First-principles data

## Mo(111) surface reaction step N(CH3)2(s) + NH3(s) → HN(CH3)2(s) + NH2(s), with (s) denoting an adsorbed surface species
rev-vdW-DF2 results
remark: not checked against measurements
Δ_rE for separately adsorbed species: -0.07 eV